First-principles data

| Formula | System | Functional | Remark | Result |
|---|---|---|---|---|
| bare Mo(110) | inhibitor layer of acetylacetone (enol) (bound by Hacac → C5H7O2* + ½ H2), 1.54 nm² cell | rev-vdW-DF2//r2SCAN+rVV10 | r2SCAN+rVV10 missed its lab check on layers' densities and losses; this form may be reached only by further steps | reaction energy per newly adsorbed molecule as the surface density rises from 0 to 0.7 molecules/nm² -3.01 eV; reaction energy per newly adsorbed molecule as the surface density rises from 0.7 to 1.3 molecules/nm² -3.02 eV; reaction energy per newly adsorbed molecule as the surface density rises from 1.3 to 2 molecules/nm² -2.99 eV; reaction energy per newly adsorbed molecule as the surface density rises from 2 to 2.6 molecules/nm² -2.30 eV; reaction energy per newly adsorbed molecule as the surface density rises from 2.6 to 3.3 molecules/nm² -1.09 eV; reaction energy per newly adsorbed molecule as the surface density rises from 3.3 to 3.9 molecules/nm² 0.10 eV |
| TiO₂ (anatase, (101) surface, no adsorbates) | ordered monolayer of the alcohol C4H10O (R-OH → RO* + H*, R = butyl, H* on a surface anion) | rev-vdW-DF2 | not checked against measurements; a small difference, which magnifies errors; at one density or more, protons moved, so the layer isn't quite the equation's product | energy change per molecule added on taking the packing density from 2.58 to 3.45 per nm² (negative if energy is released) -1.2 eV; energy change per molecule added on taking the packing density from 3.45 to 5.17 per nm² (negative if energy is released) -1.0 eV |
| silanol-terminated alpha-quartz SiO₂(0001) (9.7 OH nm⁻², all geminal) | ordered monolayer of the silanetriol C8H20O3Si (O-H* + R-Si(OH)3 → O-Si(OH)2R* + H2O, R = octyl) | BEEF-vdW on rev-vdW-DF2 geometries | not checked against measurements; the silanes aren't cross-linked; a small difference, which magnifies errors | energy change per molecule added on taking the packing density from 3.25 to 4.87 per nm² (negative if energy is released) -0.8 eV |
| bare monoclinic HfO2(001) | ordered monolayer of the phosphonic acid C12H27O3P (R-PO(OH)2 → RPO3H* + H*, R = dodecyl, H* on a surface anion) | optB88-vdW on rev-vdW-DF2 geometries | not checked against measurements; a small difference, which magnifies errors; at one density or more, includes a rearrangement of the surface; at one density or more, protons moved, so the layer isn't quite the equation's product | energy change per molecule added on taking the packing density from 2.53 to 3.79 per nm² (negative if energy is released) -4.5 eV |
| pristine α-Al₂O₃(0001) | ordered monolayer of the sulfonic acid C10H5F17O3S (R-SO3H → RSO3* + H*, R = 1H,1H,2H,2H-perfluorodecyl, H* on a surface anion) | BEEF-vdW on rev-vdW-DF2 geometries | not checked against measurements; a small difference, which magnifies errors; at one density or more, a surface atom has sunk, which raises the work function, and another form may be as low | energy change per molecule added on taking the packing density from 2.04 to 2.56 per nm² (negative if energy is released) -2.8 eV |
| adsorbate-free W(110) surface | ordered monolayer of the carboxylic acid C12H24O2 (R-COOH → RCOO* + ½ H2, R = undecyl) | rev-vdW-DF2 | not checked against measurements; a small difference, which magnifies errors | energy change per molecule added on taking the packing density from 4.04 to 4.72 per nm² (negative if energy is released) -3.4 eV |
| TiN(100) (clean surface) | inhibitor layer of hexafluoroacetylacetone (enol) (bound by Hhfac → C5HO2F6* + ½ H2), 1.78 nm² supercell | RPBE//r2SCAN+rVV10 | r2SCAN+rVV10 missed its lab check on layers' densities and losses; its electronic state is in doubt | reaction energy per newly adsorbed molecule as the surface density rises from 0 to 0.6 molecules/nm² -0.59 eV; reaction energy per newly adsorbed molecule as the surface density rises from 0.6 to 1.1 molecules/nm² -0.33 eV; reaction energy per newly adsorbed molecule as the surface density rises from 1.1 to 1.7 molecules/nm² -0.96 eV; reaction energy per newly adsorbed molecule as the surface density rises from 1.7 to 2.2 molecules/nm² -0.69 eV |
| Pt(111) (clean surface) | inhibitor layer of 3-hexyne (bound by hexyne → C6H9* + ½ H2), 1.67 nm² supercell | RPBE//r2SCAN+rVV10 | r2SCAN+rVV10 missed its lab check on layers' densities and losses | reaction energy per newly adsorbed molecule as the surface density rises from 0 to 0.6 molecules/nm² -0.88 eV; reaction energy per newly adsorbed molecule as the surface density rises from 0.6 to 1.2 molecules/nm² -0.67 eV; reaction energy per newly adsorbed molecule as the surface density rises from 1.2 to 1.8 molecules/nm² -0.34 eV; reaction energy per newly adsorbed molecule as the surface density rises from 1.8 to 2.4 molecules/nm² 0.59 eV; reaction energy per newly adsorbed molecule as the surface density rises from 2.4 to 3 molecules/nm² 1.76 eV; reaction energy per newly adsorbed molecule as the surface density rises from 3 to 3.6 molecules/nm² 3.25 eV |
| adsorbate-free monoclinic WO₃(001) surface | ordered monolayer of the sulfonic acid C12H26O3S (R-SO3H → RSO3* + H*, R = dodecyl, H* on a surface anion) | r2SCAN+rVV10 on rev-vdW-DF2 geometries | not checked against measurements; a small difference, which magnifies errors; at one density or more, protons moved, so the layer isn't quite the equation's product | energy change per molecule added on taking the packing density from 1.84 to 3.69 per nm² (negative if energy is released) -2.5 eV |
| a-Si₃N₄ surface bearing 4.3 NH₂ groups and 4.3 NH groups per nm² | inhibitor layer of (3-aminopropyl)triethoxysilane (bound by APTES → SiC9H22NO3* + H*, opening a bond of the surface), 1.16 nm² supercell | r2SCAN+rVV10 | this method missed its lab check on layers' densities and losses; one patch of a glass that a learned potential made; sensitive to the site; the slab has a lower form; this layer may not form | reaction energy per newly adsorbed molecule as the surface density rises from 0 to 0.9 molecules/nm² -1.66 eV; reaction energy per newly adsorbed molecule as the surface density rises from 0.9 to 1.7 molecules/nm² -1.79 eV; reaction energy per newly adsorbed molecule as the surface density rises from 1.7 to 2.6 molecules/nm² -0.93 eV |
| adsorbate-free Co(0001) surface | ordered monolayer of the amine C4H11N (R-NH2 → RNH2*, R = butyl) | optB88-vdW on rev-vdW-DF2 geometries | not checked against measurements; a small difference, which magnifies errors | energy change per molecule added on taking the packing density from 3.81 to 4.76 per nm² (negative if energy is released) -1.0 eV; energy change per molecule added on taking the packing density from 4.76 to 5.44 per nm² (negative if energy is released) -0.7 eV |
| adsorbate-free Cu₂O(111) | ordered monolayer of the sulfonic acid C10H5F17O3S (R-SO3H → RSO3* + H*, R = 1H,1H,2H,2H-perfluorodecyl, H* on a surface anion) | BEEF-vdW on rev-vdW-DF2 geometries | not checked against measurements; a non-stoichiometric surface may be more stable; a small difference, which magnifies errors; at one density or more, includes a rearrangement of the surface | energy change per molecule added on taking the packing density from 1.61 to 2.15 per nm² (negative if energy is released) -2.6 eV; energy change per molecule added on taking the packing density from 2.15 to 3.23 per nm² (negative if energy is released) -3.6 eV |
| adsorbate-free Cu(111) surface | ordered monolayer of the amine C10H6F17N (R-NH2 → RNH2*, R = 1H,1H,2H,2H-perfluorodecyl) | optB88-vdW on rev-vdW-DF2 geometries | not checked against measurements; a small difference, which magnifies errors | energy change per molecule added on taking the packing density from 2.60 to 3.04 per nm² (negative if energy is released) -2.6 eV; energy change per molecule added on taking the packing density from 3.04 to 3.64 per nm² (negative if energy is released) -1.1 eV |
| H-terminated Si(100)-(2×1) (one H per dimer atom) | ordered monolayer of the alkyne C12H5F17 (Si-H* + R-C≡CH → Si-CH=CHR*, R = 1H,1H,2H,2H-perfluorodecyl) | r2SCAN+rVV10 on rev-vdW-DF2 geometries | not checked against measurements; a small difference, which magnifies errors | energy change per molecule added on taking the packing density from 2.26 to 3.38 per nm² (negative if energy is released) -3.1 eV |
| bare Ru(0001) | ordered monolayer of the carboxylic acid C13H23F3O2 (R-COOH → RCOO* + ½ H2, R = 12,12,12-trifluorododecyl) | rev-vdW-DF2 | not checked against measurements; a small difference, which magnifies errors | energy change per molecule added on taking the packing density from 3.17 to 3.97 per nm² (negative if energy is released) -2.5 eV; energy change per molecule added on taking the packing density from 3.97 to 4.54 per nm² (negative if energy is released) -2.7 eV |
| bare monoclinic ZrO2(-111) | ordered monolayer of the sulfonic acid C12H26O3S (R-SO3H → RSO3* + H*, R = dodecyl, H* on a surface anion) | BEEF-vdW on rev-vdW-DF2 geometries | not checked against measurements; a small difference, which magnifies errors | energy change per molecule added on taking the packing density from 2.25 to 4.51 per nm² (negative if energy is released) -1.4 eV |